Calculated properties

At the r2SCAN meta-GGA level, ScLaSi₃ (No. 63) shows a R(450 nm) of 42 %, a R(550 nm) of 54 %, a R(633 nm) of 56 % and a R(650 nm) of 56 %. According to r²SCAN+rVV10, YSr₅Se₆ (No. 12) has a R(450 nm) of 15 %, a R(550 nm) of 12 %, a R(633 nm) of 10 % and a R(650 nm) of 9 %. At the r2SCAN meta-GGA level, AlCaSr (No. 63) shows a R(450 nm) of 54 %, a R(550 nm) of 58 %, a R(633 nm) of 60 % and a R(650 nm) of 61 %. At the r2SCAN meta-GGA level, NbScSb (No. 62) shows a R(450 nm) of 46 %, a R(550 nm) of 48 %, a R(633 nm) of 51 % and a R(650 nm) of 52 %. At the r2SCAN meta-GGA level, Sc3Ag9Zn2 (Immm) shows a R(450 nm) of 48 %, a R(550 nm) of 55 %, a R(633 nm) of 65 % and a R(650 nm) of 66 %. At the r2SCAN meta-GGA level, PdNi₄La₂As₃ (No. 115) shows a R(450 nm) of 44 %, a R(550 nm) of 46 %, a R(633 nm) of 49 % and a R(650 nm) of 50 %. At the r2SCAN meta-GGA level, RuSc₂C₂ (No. 127) shows a R(450 nm) of 46 %, a R(550 nm) of 49 %, a R(633 nm) of 52 % and a R(650 nm) of 52 %. According to r²SCAN+rVV10, InGe₆Se₈ (No. 148) has a R(450 nm) of 38 %, a R(550 nm) of 38 %, a R(633 nm) of 37 % and a R(650 nm) of 37 %. According to r2SCAN meta-GGA, Al₂Pt₉W (No. 123) has a R(450 nm) of 61 %, a R(550 nm) of 62 %, a R(633 nm) of 60 % and a R(650 nm) of 60 %. According to r²SCAN+rVV10, TaSe2 (C2/m) has a R(450 nm) of 25 %, a R(550 nm) of 43 %, a R(633 nm) of 47 % and a R(650 nm) of 47 %. According to r2SCAN meta-GGA, In₂Ni₃Mg₂ (No. 166) has a R(450 nm) of 38 %, a R(550 nm) of 45 %, a R(633 nm) of 60 % and a R(650 nm) of 62 %. At the r2SCAN meta-GGA level, AlPd₈P₂ (No. 12) shows a R(450 nm) of 51 %, a R(550 nm) of 55 %, a R(633 nm) of 57 % and a R(650 nm) of 58 %. According to r2SCAN meta-GGA, Pd₄Mg₈Ca (No. 139) has a R(450 nm) of 63 %, a R(550 nm) of 75 %, a R(633 nm) of 77 % and a R(650 nm) of 77 %. According to r2SCAN meta-GGA, In₈La (No. 139) has a R(450 nm) of 81 %, a R(550 nm) of 83 %, a R(633 nm) of 82 % and a R(650 nm) of 83 %. According to r2SCAN meta-GGA, NiSr₂AsN (No. 123) has a R(450 nm) of 46 %, a R(550 nm) of 48 %, a R(633 nm) of 46 % and a R(650 nm) of 46 %. According to r2SCAN meta-GGA, BiSr₂PoO₆ (No. 14) has a R(450 nm) of 15 %, a R(550 nm) of 14 %, a R(633 nm) of 10 % and a R(650 nm) of 9 %. At the r2SCAN meta-GGA level, ZnAu₆Ni (No. 123) shows a R(450 nm) of 52 %, a R(550 nm) of 63 %, a R(633 nm) of 71 % and a R(650 nm) of 72 %. At the r2SCAN meta-GGA level, Al₆GaAg₅ (No. 12) shows a R(450 nm) of 73 %, a R(550 nm) of 73 %, a R(633 nm) of 78 % and a R(650 nm) of 78 %. At the r2SCAN meta-GGA level, Zn₁₁Sr (No. 141) shows a R(450 nm) of 74 %, a R(550 nm) of 75 %, a R(633 nm) of 73 % and a R(650 nm) of 73 %. At the r2SCAN meta-GGA level, ordered PdIn₀.₇₅Ga₀.₂₅ (No. 146) shows a R(450 nm) of 52 %, a R(550 nm) of 62 %, a R(633 nm) of 64 % and a R(650 nm) of 64 %. At the r2SCAN meta-GGA level, Pd₂ScSi₂ (No. 129) shows a R(450 nm) of 49 %, a R(550 nm) of 48 %, a R(633 nm) of 50 % and a R(650 nm) of 48 %. According to r²SCAN+rVV10, NH4InI3 (Pmm2) has a R(450 nm) of 15 %, a R(550 nm) of 12 %, a R(633 nm) of 9 % and a R(650 nm) of 8 %. At the r2SCAN meta-GGA level, IrRh₂La₆N (No. 146) shows a R(450 nm) of 44 %, a R(550 nm) of 45 %, a R(633 nm) of 45 % and a R(650 nm) of 45 %. According to r²SCAN+rVV10, Ba3In4Bi4 (Immm) has a R(450 nm) of 57 %, a R(550 nm) of 51 %, a R(633 nm) of 51 % and a R(650 nm) of 51 %.